First-principles data

crystal; system; theory; remark; result
2×1 reconstruction of the Si0.5Ge0.5 (100) surface terminated with one hydrogen per dimerized atom; reaction Si-H* + PH2(tBu) → Si-PH(tBu)* + H2 (PH2(tBu) = (tert-butyl)phosphine), simulation cell cross-section 1.22 nm²; r2SCAN+rVV10; "not checked against measurements; one random arrangement of the alloy"; energy of the separated products relative to the separated reactants -0.37 eV
clean (110)-oriented NiAl surface; reaction BuSH → SH* + C4H9* (BuSH = butanethiol), 10 Pa gas pressure, 0.92 nm² cell; transition-state theory on optB88-vdW//r2SCAN+rVV10; "r2SCAN+rVV10 missed its lab check on sticking probabilities; the product can fall back, so it assumes a further step that takes 1 s; with estimated vibrations"; "log10 of the net rate per site in s⁻¹ at 150 °C, ignoring competing reactions -4.3; log10 of the net rate per site in s⁻¹ at 250 °C, ignoring competing reactions -5.1; log10 of the net rate per site in s⁻¹ at 350 °C, ignoring competing reactions -6.4; log10 of the net rate per site in s⁻¹ at 450 °C, ignoring competing reactions -7.4"